Computed values

Q: What does r²SCAN give for ordered Au₂Si₀.₅Ge₀.₅O₃ (P1, no. 1) (remark: doubtful: two programs disagree under PBEsol)?
A: The effective mass of electrons is 0.68 mₑ.

Q: What does r²SCAN give for BiSc₃Se₆ (P2₁/m, no. 11)?
A: The volume per atom is 24.2 Å3/atom.

Q: What does LDA give for the (110) surface of Ir₅MgMo₄ (P4/mmm, no. 123) (7.8 Å film) (remark: doubtful: it includes the strain energy of another functional's geometry)?
A: The surface energy per unit area is 3.55 J m-2.

Q: What does r²SCAN give for the P(As) defect in AsHfRh (Pnma, no. 62) (1 in 8)?
A: The ΔE_sub is -0.76 eV.

Q: What does HSE give for the (100) surface of Co2PtPd (P4/nmm) (4.0 Å film) (remark: doubtful)?
A: The WF is 4.34 eV.

Q: What does WC give for Bi3ScO6 (R-3)?
A: The calculated electronic band gap is 2.34 eV.

Task: estimate the r²SCAN result for the neutral V(Fe) defect in BaFeLa₂S₅ (I4/mcm, no. 140) (36-atom cell).
Answer: average outward displacement of the defect's nearest neighbors 0.071 Å and maximum change in position of a host atom 0.185 Å

Q: What does r²SCAN give for Mo₂ReTi₅ (Pmm2, no. 25)?
A: The near-Fermi-level density of states (DOS, window half-width ≈ 0.4 eV) is 1.284 states/eV per atom, the Voigt–Reuss–Hill shear modulus is 49.86 GPa, the VRH Young's modulus is 135.4 GPa, the ΔE_mix vs. Pmm2 Ti₅Mo₃ and Pmm2 Ti₅Re₃ is 0.893 meV per atom, the VRH Poisson's ratio is 0.358 and the polycrystalline longitudinal elastic wave velocity vl is 5.322 km/s.

Task: estimate the r²SCAN result for the (10-10) surface of BiPd₂ (P-62m, no. 189) (13.3 Å film).
Answer: near-Fermi-level density of states (DOS, window half-width ≈ 0.2 eV) 0.457 states/eV per atom

Q: What does r²SCAN give for K5H3F2 (C2/m)?
A: The shortest interatomic contact is 2.687 Å.

Task: estimate the PET-OMat-S (machine-learned potential) result for the (001) surface of NpS₂ (P4/nmm, no. 129) (7.5 Å film).
Answer: surface energy per unit area 0.52 J m-2

Task: estimate the AM05 result for the (10-11) surface of In₂Li₃ (R-3m, no. 166) (7.8 Å film).
Answer: WF 2.78 eV

Q: What does r²SCAN give for Co₂Ni₃Pt₄ (C2/m, no. 12)?
A: The a is 13.63 Å, the cell parameter along the b axis is 2.677 Å, the c is 7.159 Å, the theoretical density is 15.19 g/cm3, the average distance from each atom to its closest neighbor is 2.522 Å and the β angle of the conventional unit cell is 115.9 deg.

Task: estimate the HSE result for the neutral V(Si) defect (site 8 of 8) in CGeSi₂ (Cm, no. 8) (48-atom cell, from the pure elements) (remark: doubtful: it includes the strain energy of another functional's geometry).
Answer: E_f 0.04 eV

Q: What does MS1 give for FrH₃K₂ (P-3m1, no. 164)?
A: The heat of formation is -0.25 eV/atom.

Task: estimate the HISS+SOC result for a (110)-oriented slab of BrMgSbSe₂ (about 11 Å thick (on the ordered crystal's own axes), with Cl for the outermost Br).
Answer: calculated electronic band gap 2.46 eV

Task: estimate the GGA-PBEsol result for the Mo(W) defect in MnRu₂W (Fm-3m, no. 225) (1 in 8).
Answer: ΔE_sub 0.21 eV

Task: estimate the r²SCAN result for the neutral V(Ta) defect (site 1 of 2) in PtSe₈SnTa₂ (P3m1, no. 156) (36-atom cell, from the pure elements) (remark: doubtful: it includes the strain energy of another functional's geometry).
Answer: E_f 3.26 eV

Q: What does GGA-PBEsol give for the neutral V(Mg) defect in LaMg₂Zn₄ (I4/mmm, no. 139) (28-atom cell, from the pure elements)?
A: The E_f is 0.68 eV.

Task: estimate the GGA-PBEsol result for the (110) surface of BaCaZnAs2 (Cmc21) (4.2 Å film).
Answer: average distance from each atom to its closest neighbor 2.652 Å, film thickness (nucleus to nucleus) 3.317 Å and shortest interatomic contact 2.429 Å

Task: estimate the r2SCAN-L result for Pt substituting for Au in Sr2Au2Bi (P4/mbm) (1 in 12).
Answer: near-Fermi-level density of states (DOS, window half-width ≈ 0.4 eV) 0.516 states/eV per atom

Q: What does r2SCAN+D3(BJ)-ATM give for a neutral Zn vacancy (next to 3 S and 1 Se) in Hg2Zn2S3Se (Pm) (32-atom cell) (remark: doubtful)?
A: The total spin magnetic moment of the cell is 0.146 Bohr magnetons and the largest atomic spin magnetic moment is 0.055 Bohr magnetons.

Task: estimate the PET-OMAD-S (machine-learned potential) result for the neutral V(Mg) defect in Ga₅HfMg₂ (P-1, no. 2) (32-atom cell, from the pure elements).
Answer: E_f 0.10 eV

Task: estimate the BLYP result for the Te(Br) defect in a sheet of ordered ScOCl₀.₅Br₀.₅ (1 in 4) (remark: doubtful: it includes the strain energy of another functional's geometry).
Answer: ΔE_sub 2.58 eV

Q: What does GGA-PBEsol give for the (100) surface of CaI₄Tl₂ (C2/m, no. 12) (19.6 Å film) (remark: doubtful: the cells may differ in a second way, such as a distortion that only some of them made, so their differences needn't come from the stated change)?
A: The ionization potential is 5.86 eV.

Task: estimate the HSE result for Al₈NbPt₆ (Cm, no. 8) (close pair) (remark: doubtful: it includes the strain energy of another functional's geometry).
Answer: pair interaction energy E_int (negative values indicate attraction) -0.581 eV

Q: What does SevenNet-l3i5 (machine-learned potential) give for CoPd3Ni4 (I4/mmm) (remark: without LO-TO splitting)?
A: The highest Γ-point phonon frequency is 230 1/cm.

Task: estimate the rVV10 result for a two-dimensional (2D) nanosheet of AsCuF₅ (C2/c, no. 15) (2 layers) (remark: not the ground state).
Answer: cleaving energy 0.45 J m-2

Q: What does r²SCAN give for the (110) surface of CaGaIrSn (Cmc2₁, no. 36) (11.8 Å film)?
A: The average distance from each atom to its closest neighbor is 2.665 Å, the film thickness (nucleus to nucleus) is 10.90 Å and the shortest interatomic contact is 2.466 Å.

Task: estimate the GGA-PBEsol result for Co₂Fe₁₃Ir (P4/mmm, no. 123).
Answer: net spin moment 2.21 μB/atom

Q: What does HSE give for the Mo(Te) defect (site 3 of 5) in In₇Te₁₀ (R32, no. 155) (1 in 20)?
A: The calculated largest eigenvalue gap in the neighborhood of the Fermi level is 1.397 eV, the calculated energy gap between occupied and unoccupied states is 1.397 eV, the total spin magnetic moment of the cell is 4 Bohr magnetons and the largest atomic spin magnetic moment is 3.541 Bohr magnetons.

Q: What does r²SCAN give for the neutral V(Bi) defect in BiGaSr (Pnma, no. 62) (24-atom cell)?
A: The near-Fermi-level density of states (DOS, window half-width ≈ 0.4 eV) is 0.244 states/eV per atom.